{"formula": "Fd-3m LaNi2(100) on Fm-3m MgS(100)", "xc": "r2SCAN+rVV10", "remark": "this method failed a lab check: work of separation", "work of separation [J/m²]": 1.17}